{"formula": "monoclinic hafnia", "case": "C-for-O substitution paired with a Mg-for-Hf substitution, charge +1, spin 1/2, on the O site with 3 Hf at a mean 2.08 Å, about C1 symmetry, nucleus: Hf with 6 O at 2.03 to 2.23 Å and 1 C at 2.40 Å, 2.4 Å from the atom with the most spin", "xc": "HSE", "Voronoi spin population of the atom [electrons]": 0.044, "local s-channel spin population (PAW-sphere projection) [electrons]": 0.002, "l = 1 component of the spin population in the atom's PAW sphere [electrons]": 0.003, "d-projected spin magnetization within the atom's PAW sphere [electrons]": 0.034}
{"formula": "3C-silicon carbide", "case": "Mn-for-Si substitution, 3C polytype, charge 0, spin 3/2, about Cs symmetry, nucleus: Si with 4 C at 1.87 to 1.89 Å, 3.12 Å from the atom with the most spin, mean of 2 alike", "xc": "HSE", "Voronoi spin population of the atom [electrons]": 0.020, "local s-channel spin population (PAW-sphere projection) [electrons]": 0.005, "l = 1 component of the spin population in the atom's PAW sphere [electrons]": 0.009}
{"formula": "diamond cubic silicon", "case": "substitutional Se paired with an interstitial F atom, charge 0, spin 1/2, about Cs symmetry, nucleus: Si with 1 F at 1.62 Å and 3 Si at 2.32 to 2.33 Å, 4.44 Å from the atom with the most spin", "xc": "PBEsol on HSE06 geometries", "remark": "probably depends on the cell's size; sensitive to the k-mesh", "Voronoi spin population of the atom [electrons]": 0.020}
{"formula": "HZO", "sg": "No. 7", "case": "Ta-for-Hf substitution paired with the O vacancy, polar orthorhombic phase, Hf and Zr in alternate (001) planes, charge -2, spin 1/2, on the O site with 1 Hf and 2 Zr at a mean 2.11 Å, about C1 symmetry, nucleus: O with 2 Zr at 2.03 to 2.16 Å and 1 Hf at 2.09 Å, 3.61 Å from the atom with the most spin", "xc": "r2SCAN on HSE06 geometries", "Voronoi spin population of the atom [electrons]": 0.026}
{"formula": "rutile tin dioxide", "sg": "No. 136", "case": "Rh-for-Sn substitution, charge 0, spin 1/2, about D2h symmetry, nucleus: Sn with 6 O at 2.06 to 2.07 Å, 3.18 Å from the atom with the most spin, mean of 2 alike", "xc": "HSE", "Voronoi spin population of the atom [electrons]": -0.001, "local s-channel spin population (PAW-sphere projection) [electrons]": -0.001, "l = 1 component of the spin population in the atom's PAW sphere [electrons]": -0.001}
{"formula": "zinc-blende GaP", "sg": "F-43m", "case": "Pt on Ga's site, charge -2, spin 1/2, about Cs symmetry, nucleus: Pt with 4 P at 2.32 to 2.33 Å, part of the defect and with the most spin", "xc": "DD-PBE0 on HSE06 geometries", "Voronoi spin population of the atom [electrons]": 0.376}